DFT results

## (100) PdPtGe surface (I-4m2), d_slab = 7.9 Å
DFT (r2SCAN) results
density of states within about 0.2 eV of the Fermi level: 0.595 states/eV per atom

## MoNi₂, (001)-oriented film, thickness ≈ 8 Å, indexed as {0001} in the underlying hexagonal cell, Pt substituted for the outermost Ni
DFT-PBEsol results
density of states within about 0.2 eV of the Fermi level: 0.771 states/eV per atom